First-principles data

crystal; space group; case; theory; remark; result
Hf2Ni3Cu4; C2/m; -; SevenNet-l3i5 (machine-learned potential); -; "shear modulus (VRH average) 52.86 GPa; aggregate Young's modulus Y (VRH) 143.6 GPa; VRH Poisson's ratio 0.359; isotropic aggregate VP 4.648 km s⁻¹; vt (polycrystal) 2.181 km s⁻¹; θD from elastic constants 310.3 K"
HfZrPtAu; P4mm; -; LDA; -; average volume per atom 18 Å³/atom
Zn2PAt; I-42d; (110) surface, 8.5 Å film; PBEsol; -; electron affinity 3.6 eV
VMo3; Fm-3m; -; LDA; -; "DOS near EF (about ±0.2 eV) 0.543 states/eV per atom; mean carrier speed at the Fermi energy 6.246 10⁵ m/s"
Ca3Pt4Ga2; C2/m; (010) surface, 6.4 Å film; WC; doubtful: it includes the strain energy of another functional's geometry; surface formation energy 1.3 J m-2
TaRuNi4; F-43m; Co substituting for Ru, 1 in 4; r²SCAN; -; "a-axis lattice constant 6.588 Å; average distance from the impurity site to the 16 nearest atoms 2.757 Å; volume change per atom -0.488 %"
ZrTiGe₂O₈; #35; Sb_Ge defect (site 1 of 2), on 1 of 4 sublattice sites; PBEsol; -; "a-axis lattice constant 6.477 Å; lattice constant b 6.535 Å; cell parameter along the c axis 6.142 Å; volume change per atom 3.403 %"
Pb₂HfTiO₆; #8; -; HSE06; -; "theoretical largest spacing between adjacent energy levels near the Fermi level 3.876 eV; theoretical HOMO-LUMO energy gap ΔEHL 3.876 eV"